Computed values

[r²SCAN+rVV10] Fe adatom on bare TaC(100): shortest interatomic distance to C at the equilibrium adsorption site (lowest in energy) = 1.85 Å, height above the topmost atom of the clean surface at the most stable adsorption site = 1.74 Å, net atomic charge from Bader analysis at the most stable site = 0.07 e, absolute Hirshfeld spin moment of the adatom at its most stable site = 3.29 μ_B